First-principles data

Task: estimate the r²SCAN+rVV10//rev-vdW-DF2 result for MoCl* + H* -> Mo* + HCl* on molybdenum(321) (remark: the same calculation in rev-vdW-DF2 missed its lab check; probably too high; only an estimate, as no saddle converged; the top lies below the separated reactants or products).
Answer: activation barrier from the separately adsorbed reactants 2.52 eV

Task: estimate the optB88-vdW//rev-vdW-DF2 result for the elementary step cyclo[C(C(CH₂)₂)CHCHC(CH₃)CHCH]* + O* -> cyclo[C(C(CH₂)₂)CCHC(CH₃)CHCH]* + OH* on the Ru(101̄5) surface (remark: the same calculation in rev-vdW-DF2 missed its lab check).
Answer: activation barrier from the separately adsorbed reactants 1.67 eV

Task: estimate the rev-vdW-DF2 result for the reaction Ti(N(CH3)2)2Cl* + Al(CH3)3Cl* → Ti(N(CH3)2)2(CH3)Cl* + Al(CH3)2Cl* on Al-terminated Al3Ti(110) (remark: this method missed its lab check).
Answer: activation barrier from the separately adsorbed reactants 1.19 eV

Task: estimate the r²SCAN+rVV10//rev-vdW-DF2 result for adsorbed MoCl₅ + adsorbed Si → adsorbed MoCl₄ + adsorbed SiCl on Si-terminated Mo₅Si₃(110) (remark: the same calculation in rev-vdW-DF2 missed its lab check; further bonds break past the saddle).
Answer: activation barrier from the separately adsorbed reactants 1.15 eV

Q: What does RPBE//rev-vdW-DF2 give for NH₂(a) + O(a) → NH(a) + OH(a) on C54 TiSi₂(111) (Si-terminated) (remark: the surface itself rearranges)?
A: The activation barrier from the separately adsorbed reactants is 1.15 eV.

Q: What does RPBE//rev-vdW-DF2 give for the elementary step cyclo[CH(O)CHCH₂CHCHCH]* + O* -> cyclo[CCH(O)CHCH₂CHCH]* + OH* on the Ir(211) surface?
A: The activation barrier from the separately adsorbed reactants is 1.55 eV.

Task: estimate the rev-vdW-DF2 result for C₂H₂* + O* -> CHC* + OH* on Cu (111) (remark: this method missed its lab check).
Answer: activation barrier from the separately adsorbed reactants 1.14 eV

Task: estimate the optB88-vdW//rev-vdW-DF2 result for the elementary step ScHI₂* + H* → ScI₂* + H₂* on Al/Sc-terminated Al₃Sc(111) (remark: the same calculation in rev-vdW-DF2 missed its lab check; the saddle is only one stage's, and another may be higher; DFT didn't follow the whole path).
Answer: activation barrier from the separately adsorbed reactants 0.83 eV

Task: estimate the optB88-vdW//rev-vdW-DF2 result for the reaction RhF6* + SiH3* → RhF5* + SiH3F* on Si-terminated MnP-type RhSi(011) (axes b < a < c) (remark: the same calculation in rev-vdW-DF2 missed its lab check; only an estimate, as no saddle converged).
Answer: activation barrier from the separately adsorbed reactants 0.78 eV

Task: estimate the rev-vdW-DF2 result for the reaction MoF6* + SiH3* → MoF5* + SiH3F* on Si-terminated hexagonal MoSi2(10-11) (remark: this method missed its lab check; the surface itself rearranges; only an estimate, as no saddle converged; further bonds break past the saddle).
Answer: activation barrier from the separately adsorbed reactants 1.68 eV

Q: What does r²SCAN+rVV10//rev-vdW-DF2 give for WO₂Cl₂* + Si* -> WO₂Cl* + SiCl* on W (110) (remark: the same calculation in rev-vdW-DF2 missed its lab check; a pose with a barely broken bond is lower)?
A: The activation barrier from the separately adsorbed reactants is 0.67 eV.

Q: What does optB88-vdW//rev-vdW-DF2 give for the reaction TaCp(CO)4* + H* → Ta(CO)4* + CpH* on Al-terminated Al3Ta(110) (remark: the same calculation in rev-vdW-DF2 missed its lab check; the surface itself rearranges; only an estimate, as no saddle converged)?
A: The activation barrier from the separately adsorbed reactants is 1.90 eV.